Computed values

crystal & space group & case & method & result \\
\hline
β-diniobium carbide (11-20) surface & - & thickness t = 8.1 Å & r2SCAN & mean distance to the nearest neighbour 2.132 Å; distance between the film's outermost nuclei 6.858 Å; shortest distance between two atoms 2.043 Å \\
Zr8Sn & - & (110) thin film, approx. thickness: 14 Å, orientation: {100} (parent cubic basis), substitution: Hf for outermost Zr & PBEsol & mean distance to the nearest neighbour 3.032 Å; height between the outermost atoms 11.11 Å; distance from a replaced site to the nearest atom of the rest of the film 2.973 Å \\
PtAu4Ag4 (100) surface & I4/mmm, No. 139 & thickness t = 8.5 Å & r2SCAN & mean distance to the nearest neighbour 2.789 Å; distance between the film's outermost nuclei 7.058 Å; shortest distance between two atoms 2.768 Å \\
LaRuSn & - & (001) thin film, ~10 Å thick, indexed on the ordered crystal's axes, outermost La replaced by Y & PBEsol & mean distance to the nearest neighbour 2.536 Å; height between the outermost atoms 7.776 Å; distance from a replaced site to the nearest atom of the rest of the film 2.458 Å \\
Ti4TaMn & C2/m & (010) surface, 6.6 Å film & r2SCAN & mean distance to the nearest neighbour 2.501 Å; distance between the film's outermost nuclei 4.585 Å; shortest distance between two atoms 2.388 Å \\
Ga2PSb & - & (010) thin film, t_film ≈ 7 Å, surface ∥ parent {11-20}_hex, In replacing the outermost Ga & PBEsol & mean distance to the nearest neighbour 2.594 Å; height between the outermost atoms 5.918 Å; distance from a replaced site to the nearest atom of the rest of the film 2.582 Å \\
HfTa5Mn6 (010) surface & Cmmm, No. 65 & thickness t = 12.9 Å & PBEsol & mean distance to the nearest neighbour 2.592 Å; distance between the film's outermost nuclei 10.77 Å; shortest distance between two atoms 2.560 Å \\
orthorhombic yttrium indium oxide (100) surface & - & thickness t = 8.7 Å & HSE06 & mean distance to the nearest neighbour 2.115 Å; distance between the film's outermost nuclei 7.400 Å; shortest distance between two atoms 2.068 Å \\
NiPS (010) surface & P21/c, No. 14 & thickness t = 10.9 Å & r2SCAN & mean distance to the nearest neighbour 2.181 Å; distance between the film's outermost nuclei 9.676 Å; shortest distance between two atoms 2.125 Å \\
RuIr & I41/amd & (110) surface, 9.4 Å film & r2SCAN & mean distance to the nearest neighbour 2.618 Å; distance between the film's outermost nuclei 7.855 Å; shortest distance between two atoms 2.593 Å \\
NaAlSe2 & I-42d & (110) surface, 7.0 Å film & HSE06 & mean distance to the nearest neighbour 2.457 Å; distance between the film's outermost nuclei 5.550 Å; shortest distance between two atoms 2.238 Å \\
Hg2Zn3S2Te3 (010) surface & Imm2, No. 44 & thickness t = 8.5 Å & r2SCAN & mean distance to the nearest neighbour 2.490 Å; distance between the film's outermost nuclei 7.441 Å; shortest distance between two atoms 2.290 Å \\
HfNb2CN2 & I4mm & (110) surface, 8.9 Å film & r2SCAN & mean distance to the nearest neighbour 2.164 Å; distance between the film's outermost nuclei 7.006 Å; shortest distance between two atoms 2.103 Å \\
CsBC2F8 & P21/m & (010) surface, 7.5 Å film & HSE06 & mean distance to the nearest neighbour 1.507 Å; distance between the film's outermost nuclei 6.672 Å; shortest distance between two atoms 1.348 Å \\
BiSbSTe2 & - & nanosheet & r2SCAN & mean distance to the nearest neighbour 2.884 Å; height between the outermost atoms 6.978 Å; lattice constant a 4.218 Å; lattice constant b 7.373 Å; mean distance from S to its 6 nearest neighbours 3.000 Å \\
InGa3N2As2 (010) surface & Cm, No. 8 & thickness t = 3.6 Å & r2SCAN & mean distance to the nearest neighbour 2.022 Å; distance between the film's outermost nuclei 2.934 Å; shortest distance between two atoms 1.837 Å \\
lutetium phosphate (LuPO4) & I41/a, No. 88 & (001) surface, thickness t = 8.2 Å & HSE06 & mean distance to the nearest neighbour 1.663 Å; distance between the film's outermost nuclei 7.222 Å; shortest distance between two atoms 1.531 Å \\
Y3Pt (001) surface & Pnma, No. 62 & thickness t = 16.1 Å & r2SCAN & mean distance to the nearest neighbour 2.798 Å; distance between the film's outermost nuclei 14.27 Å; shortest distance between two atoms 2.710 Å \\
LaPd2GaGe (100) surface & P4/nmm, No. 129 & thickness t = 6.5 Å & r2SCAN & mean distance to the nearest neighbour 2.626 Å; distance between the film's outermost nuclei 4.383 Å; shortest distance between two atoms 2.424 Å \\
Sc4SnBiN2 & P-6m2 & (11-20) surface, 8.3 Å film & r2SCAN & mean distance to the nearest neighbour 2.355 Å; distance between the film's outermost nuclei 8.129 Å; shortest distance between two atoms 2.056 Å \\
MAX-phase Ti2GaN (10-10) surface & - & thickness t = 7.7 Å & r2SCAN & mean distance to the nearest neighbour 2.201 Å; distance between the film's outermost nuclei 6.949 Å; shortest distance between two atoms 2.023 Å \\
CoAgCu2 & R3m & (11-20) surface, 7.8 Å film & r2SCAN & mean distance to the nearest neighbour 2.456 Å; distance between the film's outermost nuclei 7.238 Å; shortest distance between two atoms 2.301 Å \\
NbCu2 & - & (110) thin film, approx. thickness: 10 Å, orientation: {100} (parent cubic basis), substitution: Ru for outermost Cu & PBEsol & mean distance to the nearest neighbour 2.569 Å; height between the outermost atoms 8.137 Å; distance from a replaced site to the nearest atom of the rest of the film 2.589 Å \\
B20 PdGa (001) surface & - & thickness t = 7.3 Å & r2SCAN & mean distance to the nearest neighbour 2.538 Å; distance between the film's outermost nuclei 5.558 Å; shortest distance between two atoms 2.515 Å \\
CsCl-type YAl (110) surface & - & thickness t = 10.1 Å & r2SCAN & mean distance to the nearest neighbour 3.099 Å; distance between the film's outermost nuclei 8.038 Å; shortest distance between two atoms 3.083 Å \\
RuCuAl4 & P4/nbm & (101) surface, 11.7 Å film & PBEsol & mean distance to the nearest neighbour 2.480 Å; distance between the film's outermost nuclei 10.36 Å; shortest distance between two atoms 2.441 Å \\
Ra2TeF2 (101) surface & I4/mmm, No. 139 & thickness t = 8.5 Å & HSE06 & mean distance to the nearest neighbour 2.795 Å; distance between the film's outermost nuclei 6.765 Å; shortest distance between two atoms 2.562 Å \\
SnGeSe4 & P2/m & sheet, 1 layer & r2SCAN+D3(BJ) & mean distance to the nearest neighbour 2.597 Å; height between the outermost atoms 3.104 Å; lattice constant a 3.707 Å; lattice constant b 6.435 Å \\
RhAsS (010) surface & Pca21, No. 29 & thickness t = 5.8 Å & HSE06 & mean distance to the nearest neighbour 2.260 Å; distance between the film's outermost nuclei 4.086 Å; shortest distance between two atoms 2.254 Å \\
FeCoNi4 & Pmm2 & (110) surface, 8.0 Å film & r2SCAN & mean distance to the nearest neighbour 2.426 Å; distance between the film's outermost nuclei 6.144 Å; shortest distance between two atoms 2.397 Å \\
Ge2Bi2Se5 (010) surface & Cm, No. 8 & thickness t = 5.7 Å & r2SCAN & mean distance to the nearest neighbour 2.582 Å; distance between the film's outermost nuclei 3.040 Å; shortest distance between two atoms 2.509 Å \\
SrV3O8 (100) surface & C2/m, No. 12 & thickness t = 12.9 Å & r2SCAN & mean distance to the nearest neighbour 1.752 Å; distance between the film's outermost nuclei 12.61 Å; shortest distance between two atoms 1.573 Å \\